DFT results

1. CsCl-type CoSi in Pm$\bar{3}$m, FM ordering: LDA density of states within about 0.4 eV of the Fermi energy 0.700 states/eV per atom, spin polarisation in the vicinity of the Fermi level -35.69 %, largest atomic spin magnetic moment 0.504 Bohr magnetons
2. L10 PtMn, +1.5% [100] uniaxial strain: PBEsol+SOC (remark: doubtful: the run may have ended in a false, metastable or unconverged electronic or spin state) density of states within about 0.4 eV of the Fermi energy 0.643 states/eV per atom, largest atomic spin magnetic moment 3.459 Bohr magnetons [experiment: unstrained PtMn (tetragonal, P4/mmm): ordered moment = 4.3 μB (for Mn, 290 K)]
3. Nb2MoWPt2Al10 in Fmm2, at 2.5 GPa: PBEsol density of states within about 0.4 eV of the Fermi energy 0.441 states/eV per atom
4. TaMo3Se8 in P-6m2, -1.6% biaxial strain in the (0001) plane: LDA density of states within about 0.4 eV of the Fermi energy 0.216 states/eV per atom
5. Hf$_{3}$CN$_{2}$ in C2/m, C2/m ordering, 44% unlike pairs: TPSS density of states within about 0.4 eV of the Fermi energy 0.249 states/eV per atom
6. ThBi in Imma: PBEsol density of states within about 0.4 eV of the Fermi energy 1.009 states/eV per atom, highest phonon frequency at q = 0 for the cell used in the calculation 131.6 cm-1, ΔE relative to the R$\bar{3}$m configuration -83.13 meV/atom
7. Fe$_{2}$Pt$_{2}$Ni$_{7}$ in C2/m: PBEsol density of states within about 0.4 eV of the Fermi energy 1.221 states/eV per atom, spin polarisation in the vicinity of the Fermi level -44.25 %, largest atomic spin magnetic moment 2.694 Bohr magnetons
8. Hf6Zn7 in R-3m: r²SCAN density of states within about 0.4 eV of the Fermi energy 0.784 states/eV per atom, arithmetic mean of the Voigt and Reuss shear moduli 61.38 GPa, Hill-averaged Young's modulus 157.0 GPa, elastic stiffness c11 208.6 GPa, elastic stiffness c12 79.89 GPa, elastic stiffness c13 75.59 GPa